ZnSO4 (Cmcm) | r2SCAN, of the electrons alone | optical birefringence 0.030 | refractive index 1.712; vs lab value: ZnSO4 (zincosite): refractive index = 1.669 (at 589 nm, single value)
Tl3SbS3 (#160) | r2SCAN+rVV10 | ΔH_f -0.43 eV per atom
MgUB2O7 (#57) | r2SCAN | computed E_g 2.60 eV
NaTl3Te4 (#97) | r2SCAN+rVV10 | volume per atom 32.0 A^3/atom